DFT results

Y5ScGa2O2 in Amm2, +3% shear deformation between [010] and [100] / PET-OMAD-S (machine-learned potential) / strain energy 2.867 meV atom⁻¹ / shear stress σs 1.564 GPa
MnFePtCo in Imm2, -3.6% uniaxial strain along [100], other dimensions held / SevenNet-l3i5 (machine-learned potential) / strain energy 19.49 meV atom⁻¹ / σ_uniaxial (tensile > 0) -15.09 GPa
Co2Pt2PdNi in P4mm, (001) biaxial strain, ε = +1.5% / EAM (force field) / strain energy 2.517 meV atom⁻¹ / average in-plane stress (tensile positive) 2.013 GPa
ordered Hf0.75Ti0.25S2, 2D form, under an in-plane biaxial strain of +3% / PBEsol / strain energy 18.80 meV atom⁻¹ / average in-plane stress (tensile positive) 2.600 N/m
CaCu2O3 in Pmmn, (001) biaxial strain, ε = -0.5% / MACE-MPA-0 (machine-learned potential) / strain energy 0.343 meV atom⁻¹ / average in-plane stress (tensile positive) -0.863 GPa
PuRuB4 in Cmmm, +3% uniaxial deformation along [010], cell otherwise fixed / PET-OMat-S (machine-learned potential) (remark: not the ground state) / strain energy 12.51 meV atom⁻¹ / σ_uniaxial (tensile > 0) 12.74 GPa
CdZn2SeTe2 in P3m1, +1.5% uniaxial deformation along [11-20], cell otherwise fixed / WC / strain energy 1.577 meV atom⁻¹ / σ_uniaxial (tensile > 0) 1.206 GPa
La2LuNiAl3Ge2 in Amm2, +1% uniaxial strain parallel to [010] / MACE-MPA-0 (machine-learned potential) / strain energy 0.266 meV atom⁻¹ / σ_uniaxial (tensile > 0) 0.400 GPa
NpH3 (neptunium trihydride) in P-3m1, (0001) biaxial strain, ε = +3.6% / PBEsol (remark: doubtful) / strain energy 15.55 meV atom⁻¹
Hf2CoSi2 in C2/m, (001) biaxial strain, ε = -1.5% / SevenNet-0 (machine-learned potential) / strain energy 5.280 meV atom⁻¹ / average in-plane stress (tensile positive) -3.682 GPa
U3ReO12 in Im-3m, (110) biaxial strain, ε = +0.75% / PET-OMat-S (machine-learned potential) / strain energy 1.188 meV atom⁻¹ / average in-plane stress (tensile positive) 1.441 GPa
Li2HPS4 in P1, -3% uniaxial strain parallel to [100] / r2SCAN / strain energy 1.362 meV atom⁻¹ / σ_uniaxial (tensile > 0) -0.689 GPa
In4P2BiSb in Pmm2, -0.5% uniaxial strain parallel to [100] / MACE-MPA-0+D3(BJ) (machine-learned potential) / strain energy 0.090 meV atom⁻¹ / σ_uniaxial (tensile > 0) -0.189 GPa
MgPbSSe in P-6m2, (0001) biaxial strain, ε = +1.6% / PET-MAD-S 1.6+D3(BJ) (machine-learned potential) / strain energy 4.047 meV atom⁻¹ / average in-plane stress (tensile positive) 1.716 GPa
Ga2Sc3N5 in C2/m, +1% biaxial strain in the (010) plane / PET-OMat-S (machine-learned potential) / strain energy 2.481 meV atom⁻¹ / average in-plane stress (tensile positive) 3.543 GPa
rhombohedral bismuth, +1.5% uniaxial deformation along [11-20], cell otherwise fixed / PBEsol / strain energy 1.724 meV atom⁻¹ / σ_uniaxial (tensile > 0) 1.112 GPa
MoPd8 in I4/mmm, (001) biaxial strain, ε = +0.75% / MACE-MPA-0 (machine-learned potential) / strain energy 0.908 meV atom⁻¹ / average in-plane stress (tensile positive) 1.235 GPa
Sc5Co in C2/m, (001) biaxial strain, ε = +1% / PET-OMat-S (machine-learned potential) / strain energy 1.530 meV atom⁻¹ / average in-plane stress (tensile positive) 1.116 GPa
Sb2Se2Te in R-3m, +1% uniaxial strain parallel to [0001] / r²SCAN+D3(BJ) / strain energy 0.260 meV atom⁻¹ / σ_uniaxial (tensile > 0) 0.302 GPa
ordered RuAs1.5P0.5 in Pm, (001) biaxial strain, ε = -2.4% / PET-OMAD-S (machine-learned potential) / strain energy 19.58 meV atom⁻¹ / average in-plane stress (tensile positive) -8.489 GPa
Hf2In2C in R-3m, (0001) biaxial strain, ε = +1.5% / PET-OMat-S (machine-learned potential) / strain energy 6.170 meV atom⁻¹ / average in-plane stress (tensile positive) 3.261 GPa
RbCdInI4Br2 in C2, -1.5% biaxial strain in the (001) plane / vdW-DF2 / strain energy 1.480 meV atom⁻¹ / average in-plane stress (tensile positive) -0.347 GPa
SrMgAg2In2 in P-3m1, (0001) biaxial strain, ε = -0.5% / TM (remark: doubtful) / strain energy 0.678 meV atom⁻¹
C2H6N10O2 in P-1, (001) biaxial strain, ε = -2% / r²SCAN+D4 / strain energy 1.547 meV atom⁻¹ / average in-plane stress (tensile positive) -1.518 GPa